With GGA-PBE, we obtain for cubic N4Si3 an energy per atom referenced to the P63/m structure of 144.3 meV/atom.
Calculations on Ge3N4 [I-43d] with GGA-PBE yield an energy per atom referenced to the P63/m structure of 58.42 meV/atom.
Calculations on O7P2Si [P21/c] with MACE-MPA-0+D3(BJ) (machine-learned potential) yield an energy per atom referenced to the P63/m structure of 44.52 meV/atom.
With r2SCAN+D3(BJ)+SOC, we obtain for beta-N4Sn3 [P63/m] (relaxed from P63) an energy per atom referenced to the P63/m structure of 0.00 meV/atom.
With PBE+D3(BJ), we obtain for As4Sn3 [Fd-3m] (remark: doubtful: it includes the strain energy of another functional's geometry) an energy per atom referenced to the P63/m structure of -73.54 meV/atom.